Computed values

- the gas-phase dissociation MeOCH2CH2OMe → CH3OCH2CH2 + OCH3, parent molecule: 1,2-dimethoxyethane: r2SCAN-D4//ωB97X-D3(BJ) (remark: not checked against measurements) bond dissociation energy at 0 K 3.18 eV
- the gas-phase dissociation AlMeI2 → AlMeI + I: PBE0-D3(BJ)//ωB97X-D3(BJ) (remark: not checked against measurements) bond dissociation energy at 0 K 3.49 eV
- reaction NF2Br(g) → NF2(g) + Br(g): CCSD(T)//ωB97X-D3(BJ) (remark: not checked against measurements) bond dissociation energy at 0 K 1.01 eV
- gas-phase dissociation GeH(OMe) → GeH + OCH3: PBE0-D3(BJ)//ωB97X-D3(BJ) (remark: not checked against measurements) bond dissociation energy at 0 K 3.61 eV
- cleavage of the LaO–OH bond in gas-phase LaO(OH): PBE0-D3(BJ)//ωB97X-D3(BJ) (remark: not checked against measurements) bond dissociation energy at 0 K 4.61 eV
- the gas-phase dissociation ScBr2(NH2) → ScBr2 + NH2: B2GP-PLYP-D3(BJ)//ωB97X-D3(BJ) (remark: not checked against measurements) bond dissociation energy at 0 K 4.47 eV
- gas-phase dissociation TiCl4(PMe3) → TiCl3(PMe3) + Cl: PBE0-D3(BJ)//ωB97X-D3(BJ) (remark: not checked against measurements) bond dissociation energy at 0 K 3.22 eV
- gas-phase dissociation TeMe(SiH3) → TeMe + SiH3: ωB97M-V//ωB97X-D3(BJ) (remark: not checked against measurements) bond dissociation energy at 0 K 2.59 eV